First-principles data

DFT-PBEsol predicts that the Hf vacancy in m-HfO₂ (charge -4) (remark: a lower structure may have been missed; this charge state may not be the stable one) has a vacancy–O distance (7th nearest O atom) of 2.44 Å.